Computed values

With r2SCAN+D3(BJ), we obtain for an antimony-on-selenium substitution (Sb_Se) (site 3 of 4) in AsSe2 in C2/m (substituted fraction x = 1/24) a unit-cell parameter a of 15.80 angstrom, a unit-cell edge length b of 3.848 angstrom, a lattice parameter c of 12.24 angstrom, an average distance from the dopant site to its nearest neighbor of 2.543 angstrom and a ΔV/V (per-atom volumes) of 1.385 %. With DFT (r2SCAN), we obtain for the (110) surface of tungsten dioxide (WO2) in Fm-3m (film thickness 13.8 Å) an E_surf of 0.88 J/m².